diamond cubic Si [Fd-3m], Ge on Si's site next to S on Si's site, charge +1, spin 1/2, about C3v symmetry, nucleus: Si with 3 Si at 2.35 Å and 1 Ge at 2.36 Å, 2.36 Å from the atom with the most spin, mean of 3 alike | r2SCAN on HSE06 geometries (remark: the isotropic part lacks core polarization) | isotropic HFCC of ²⁹Si: 11.2 MHz | anisotropic HF interaction constant b for ²⁹Si (defined by A∥ = a + 2b): 0.39 MHz
4H-SiC, nearest-neighbor Sc(Si)–Be(Si) pair, 4H polytype, charge 0, spin 1/2, on the quasi-cubic site of Si and the quasi-cubic site of Si, about C1 symmetry, nucleus: Si with 3 C at 1.81 to 1.83 Å, 2.93 Å from the atom with the most spin | hybrid DFT (HSE06) (remark: the isotropic part lacks core polarization) | isotropic HFCC of ²⁹Si: -2.27 MHz | anisotropic HF interaction constant b for ²⁹Si (defined by A∥ = a + 2b): -5.22 MHz
β-Si3N4, Ir(Si), charge -1, spin 1, about Cs symmetry, nucleus: Si with 4 N at 1.66 to 1.75 Å, 3.06 Å from the atom with the most spin, mean of 2 alike | PBEsol on HSE06 geometries (remark: the ground state is unsure; the isotropic part lacks core polarization) | isotropic HFCC of ²⁹Si: -14.7 MHz | anisotropic HF interaction constant b for ²⁹Si (defined by A∥ = a + 2b): -0.76 MHz